Computed values

Q: What does r2SCAN+rVV10 give for a surface Si atom (bonded to 3 Si, and to O of the adsorbate; 0.4 Å below the adsorbate-free surface's top heavy atom) beside intact adsorbed SiMe3(OMe) on bare Si(100), with buckled dimers (p(2×2)) (coverage 0.85 per nm²) (remark: at best metastable, as a reacted form is lower)?
A: The smallest bonded Si–Si distance is 2.37 Å, the length of the longest silicon–silicon bond is 2.41 Å and the length of the Si-O bond to the adsorbed species is 1.86 Å.